## polar o-phase HfO₂ (Pca21, No. 29) with anion-site fractions of 1.56% N and 1.56% H, Hf₃₂O₆₂NH periodic cell, no epitaxial constraint, relaxed lattice
r²SCAN+rVV10 results
effective coordination number around H: 2.8
mean bond length around H: 2.158 angstrom